DFT results

initially bare a-Al2O3 with 7.2 HF adsorbed per nm², 1.11 nm² slab cell
functional: HSE06//r2SCAN+rVV10
remark: a rebuilt layer, which a real surface needn't reach; one patch of a glass that a learned potential made
modification-induced vacuum level shift, measured against the potential deep inside the slab: 0.58 eV

gaseous MoO3, name: molybdenum trioxide
functional: CCSD(T)//ωB97X-D3(BJ)
adiabatic ionization energy (AIE): 11.08 eV

MoSi2 [I4/mmm], interstitial titanium (Ti(i)) diffusion
functional: PBEsol on r2SCAN geometries
remark: not checked against measurements
barrier to migration parallel to the (001) plane: 1.10 eV
migration energy for three-dimensional diffusion: 2.86 eV

Si2Cl6/anatase-TiO2(101), clean surface, molecularly adsorbed at 0.86 per nm²
functional: RPBE-D3//r2SCAN+rVV10
remark: not checked against measurements; at best metastable, as a reacted form is lower in r2SCAN+rVV10
adsorption energy E_ads (negative = exothermic): -0.66 eV

*(CH3)3CN → *CH3C(CH2)(CH3)N + *H over Mo(111)
functional: rev-vdW-DF2
remark: this method missed its lab check
E_TS − E_IS, with the adsorbed reactant as initial state: 0.64 eV

the gas-phase dissociation GeCl3(NEt2) → GeCl2(NEt2) + Cl
functional: PBE0-D3(BJ)//ωB97X-D3(BJ)
remark: not checked against measurements
BDE(0 K): 3.68 eV

Pt(MeCp)Me3 adsorbed on bare monoclinic HfO2(-111), molecularly adsorbed at 0.76 per nm²
functional: r2SCAN+rVV10
E_def,surf: 0.14 eV
ΔE_def of the adsorbate: 0.08 eV
adsorbate-surface interaction energy E_int at the adsorbed geometry: -1.34 eV
dispersion component of the adsorption energy from the nonlocal correlation functional: -0.61 eV

the aqueous cleavage of the Si-N bond of Si(OSiH3)3-NHSiH3 (a cluster model of silicon oxynitride) by water, 3 further explicit waters, in pure water, associative path
functional: ωB97M-V/SMD//B3LYP-D4
remark: this method missed its lab check
ΔG(isolated reactants → Si–N cleavage TS4) at 25 °C: 24.5 kJ/mol
ΔG_PC relative to isolated reactants (T = 25 °C): -4.5 kJ/mol

the product complex of the gas-phase ligand exchange GeCl4 + AlH3 → GeHCl3 + AlH2Cl, singlet
functional: ωB97M-V//ωB97X-D3(BJ)
remark: not checked against measurements
H(298 K) − ΣH(free reactants, 298 K): -138.8 kJ/mol

a free-standing (111) film of 4 cation layers cut from polar orthorhombic (Pca21) Hf0.5Zr0.5O2, polar axis c, Hf and Zr in alternate planes, bare
functional: r2SCAN+rVV10
remark: not checked against measurements; includes the effect of the field from its faces' net charge
surface excess stress per side of the slab, parallel to the 7.14 Å cell axis (negative if compressive): 3.32 N/m
excess in-plane normal force per unit width per face perpendicular to the 7.14 Å cell edge (positive in tension): 3.10 N/m
magnitude of the excess shear stress per face along the 7.14 Å cell edge: 0.29 N/m

otherwise H-covered GaN(0001), reaction SiH2(g) + NH2* → NH(SiH3)* (insertion in a surface bond) at a surface Ga atom, H on three top atoms in four, a neighbouring Ga bears H, 1.05 nm² cell
functional: HSE06-D3(BJ)//r2SCAN+rVV10
remark: not checked against measurements; a structure isn't fully relaxed; the surface rearranged as it relaxed
E_ads before reaction (negative = bound): -4.12 eV
overall reaction energy, from the separated reactants to the product: -3.38 eV

gallium–zirconium neutral-atom pair in isolation, zero of energy at infinitely separated atoms, lowest electronic state obtained
functional: scalar-relativistic Hartree-Fock
remark: not checked against measurements
interatomic potential at 0.7 Å: 592.7 eV
interatomic potential at 0.8 Å: 350.9 eV
interatomic potential at 0.9 Å: 220.2 eV
interatomic potential at 1 Å: 143.6 eV
interatomic potential at 1.1 Å: 95.61 eV
interatomic potential at 1.2 Å: 64.11 eV

HCOO adsorbed on Ir(111) precovered with 13.6 F per nm², 1.03 nm² cell
functional: optB88-vdW//rev-vdW-DF2
remark: the same calculation in rev-vdW-DF2 missed its lab check on clean surfaces
formation energy E_f with respect to gaseous H2O, CH4 and H2: 0.32 eV
change in adsorption energy relative to the clean surface (positive = weaker binding): -0.67 eV

the reaction Ru(CH2CHCHCH2)(CO)2* → Ru(CO)2* + CH2CHCHCH2* on Ru(0001)
functional: RPBE//rev-vdW-DF2
remark: the saddle has no imaginary mode on a rigid slab
E_TS − E_IS, with the adsorbed reactant as initial state: 0.63 eV

a shorted capacitor of wurtzite Al0.67Sc0.33N (0001) between C-ended TaC(111) electrodes, 8 cation planes thick, ordered alloy with zigzag chains of the rarer cation, rock-salt TaC strained to fit the film, abrupt single-domain model
functional: PBEsol in Quantum ESPRESSO on r2SCAN+rVV10 geometries
remark: the same calculation in HSE06 missed its lab check
n-type Schottky barrier with polarisation pointing away from the interface: 1.47 eV
electron barrier Φ_e at the interface with positive bound polarization charge: 1.85 eV
depth of the valence-band maximum below the electrode Fermi level (P away from the interface): 1.42 eV
hole barrier Φ_h at the interface with positive bound polarization charge: 1.04 eV

Σ15 (5-12)[11-2] symmetric tilt grain boundary in CsCl-type IrAl
functional: r2SCAN meta-GGA
remark: not checked against measurements
separation energy: 3.55 J m⁻²